Simulation summary

compound & case & theory & remark & ΔE of the passivation reaction with N₂ molecules as reference, EF = midgap of a-InGaZnO₄ (ΔE < 0 exothermic) [eV] & ΔE_pass for NH₃ → passivated defect + 3/2 H₂, EF at midgap of a-InGaZnO₄ (negative = exothermic) [eV] \\
\hline
V_O with added N near the a-SiO₂/a-InGaZnO₄ interface & 0.8 Å into the amorphous InGaZnO4 from interface 1 & HISS & one site in one model; a lower structure may be missing; includes a wider rearrangement of the stack; an unsure charge correction; not checked against measurements & -0.86 & 0.37 \\